PET-MAD-S 1.6 (machine-learned potential) predicts that Mg$_{2}$GeSe$_{4}$ [Fd$\bar{3}$m, cubic] (at 1.5 GPa) (remark: without LO-TO splitting) has a highest Γ-point phonon frequency of 330 cm^-1.